Calculated properties

Compound & Case & Method & Result \\
\hline
gaseous LuI⁺ & doublet, cation of: lutetium monoiodide & ωB97X-D3(BJ) & interatomic distance d(Lu-I) 2.588 Å \\
gaseous LuI2⁻ & singlet, anion of: lutetium diiodide & ωB97X-D3(BJ) & distance from central Lu to ligand I 2.813 Å; θ(I–Lu–I) 180 degrees \\